Simulation summary

Calculations on the (11-20) surface of InGa4Sb5 (R3m) (6.7 Å film) with PET-OMat-S (machine-learned potential) yield a surface energy σ of 0.42 J/m².
With LDA, we obtain for the (0001) surface of hcp Ag (P63/mmc) (9.4 Å film) (remark: doubtful: it includes the strain energy of another functional's geometry) a surface energy σ of 1.16 J/m². Experimentally, Ag (Fm-3m) has a mean surface energy of 1.14 J/m² (crystal-vapour).
Calculations on the CuAuLi$_4$Sb$_2$(11$\bar{2}$0) surface (R3m, no. 160) (4.5 Å thick) with PET-MAD-S 1.6 (machine-learned potential) yield a surface energy σ of 0.50 J/m².
With r2SCAN, we obtain for the (11-20) surface of InAlN2 (P3m1) (10.0 Å film) (remark: doubtful: it includes the strain energy of another functional's geometry) a surface energy σ of 1.49 J/m².
Calculations on the (11-20) surface of Li4Ag2PbBi (R3m) (9.4 Å film) with PET-OMAD-S (machine-learned potential) yield a surface energy σ of 0.49 J/m².
With LDA, we obtain for the InSc$_3$YN$_5$(110) surface (I4mm, no. 107) (4.6 Å thick) (remark: doubtful: it includes the strain energy of another functional's geometry) a surface energy σ of 1.22 J/m².
With r2SCAN, we obtain for the (110) surface of vacancy-ordered double perovskite Cs2SnCl6 (Fm-3m) (11.0 Å film) a surface energy σ of 0.12 J/m².
Calculations on the nickel monoaluminide(10$\bar{1}$0) surface (R$\bar{3}$m, no. 166) (7.0 Å thick) with EAM (force field) yield a surface energy σ of 1.78 J/m².
Calculations on the theta-alumina(100) surface (17.0 Å thick) with PBE+D3(BJ) (remark: doubtful: it includes the strain energy of another functional's geometry) yield a surface energy σ of 0.92 J/m². In the lab, Al2O3 (phase not stated) shows a mean surface energy of 0.905 J/m² (face).
With PBEsol, we obtain for the CuMg(110) surface (P4mm, no. 99) (6.6 Å thick) a surface energy σ of 1.09 J/m².
Calculations on the Li$_4$SrCTe(11$\bar{2}$0) surface (R3m, no. 160) (8.5 Å thick) with PET-OMAD-S (machine-learned potential) (remark: doubtful: the cells may differ in a second way, such as a distortion that only some of them made, so their differences needn't come from the stated change) yield a surface energy σ of 0.30 J/m².
Calculations on the beta-mercury sulfide(110) surface (F$\bar{4}$3m, no. 216) (18.7 Å thick) with PBE+D3 (remark: doubtful: it includes the strain energy of another functional's geometry) yield a surface energy σ of 0.40 J/m².
With PBEsol, we obtain for the bismuth-I(11$\bar{2}$0) surface (9.1 Å thick) a surface energy σ of 0.42 J/m². Experiment gives Bi (phase not stated) a mean surface energy of 0.521 J/m² (512 K, in vacuum or argon).
Calculations on the (110) surface of TiGeSi (F222) (6.4 Å film) with PBE yield a surface energy σ of 1.51 J/m².
Calculations on the Si$_3$CGe$_2$(11$\bar{2}$0) surface (P3m1, no. 156) (7.3 Å thick) with AM05 (remark: doubtful: it includes the strain energy of another functional's geometry) yield a surface energy σ of 0.68 J/m².
Calculations on the (11-20) surface of ScTlS2 (P63/mmc) (9.3 Å film) with LDA (remark: doubtful: it includes the strain energy of another functional's geometry) yield a surface energy σ of 0.77 J/m².
With MACE-MPA-0 (machine-learned potential), we obtain for the fcc ruthenium(111) surface (10.9 Å thick) a surface energy σ of 2.32 J/m².
Calculations on the SnMg$_2$SiN$_4$(100) surface (I$\bar{4}$, no. 82) (4.7 Å thick) with MACE-MPA-0 (machine-learned potential) yield a surface energy σ of 1.60 J/m².
Calculations on the (111) surface of L12 PtNi3 (Pm-3m) (4.2 Å film) with WC (remark: doubtful: it includes the strain energy of another functional's geometry) yield a surface energy σ of 2.11 J/m².
Calculations on the beta-germanium nitride(0001) surface (4.7 Å thick) with PBE+D3 (remark: doubtful: it includes the strain energy of another functional's geometry) yield a surface energy σ of 2.16 J/m².
With LDA, we obtain for a ZnBe3STeSe2(010) slab (Cm, no. 8) (11.4 Å thick film) (remark: doubtful: it includes the strain energy of another functional's geometry) a surface energy σ of 1.06 J/m².
Calculations on the C40 niobium disilicide(0001) surface (8.8 Å thick) with PBE (remark: doubtful: it includes the strain energy of another functional's geometry) yield a surface energy σ of 2.25 J/m².
With r2SCAN, we obtain for the rock-salt tin selenide(001) surface (6.0 Å thick) a surface energy σ of 0.08 J/m².
With r2SCAN, we obtain for the ordered Sn$_{0.5}$Ge$_{0.5}$O$_2$(010) surface (Cmmm, no. 65) (13.1 Å thick) (remark: doubtful: it includes the strain energy of another functional's geometry) a surface energy σ of 1.32 J/m².
Calculations on the (001) surface of MgNb2O5 (Cmcm) (9.8 Å film) with PBEsol yield a surface energy σ of 0.66 J/m².
With MACE-MPA-0 (machine-learned potential), we obtain for the Cu$_4$Pt(10$\bar{1}$1) surface (R$\bar{3}$m, no. 166) (4.5 Å thick) a surface energy σ of 1.56 J/m².
Calculations on the TaTiN$_2$(10$\bar{1}$0) surface (P$\bar{3}$m1, no. 164) (7.6 Å thick) with PBEsol (remark: doubtful: it includes the strain energy of another functional's geometry) yield a surface energy σ of 2.13 J/m².
With vdW-DF-cx, we obtain for the (11-20) surface of TiHfCN (R3m) (9.4 Å film) (remark: doubtful: it includes the strain energy of another functional's geometry) a surface energy σ of 3.70 J/m².
Calculations on the (11-20) surface of InGaAlN3 (P3m1) (8.1 Å film) with PBEsol yield a surface energy σ of 1.62 J/m².
Calculations on the HgCd$_4$SSe$_4$(11$\bar{2}$0) surface (R3m, no. 160) (8.6 Å thick) with PET-OMat-S (machine-learned potential) yield a surface energy σ of 0.23 J/m².
With PBE, we obtain for the rock-salt hafnium nitride(001) surface (Fm$\bar{3}$m, no. 225) (6.8 Å thick) a surface energy σ of 1.45 J/m².
With MACE-MPA-0 (machine-learned potential), we obtain for the CrNbHfN$_3$(11$\bar{2}$0) surface (P3m1, no. 156) (9.5 Å thick) a surface energy σ of 2.02 J/m².